Simulation summary

[rVV10] InSe3 (P1, No. 1): cell volume per atom = 30 Å^3/atom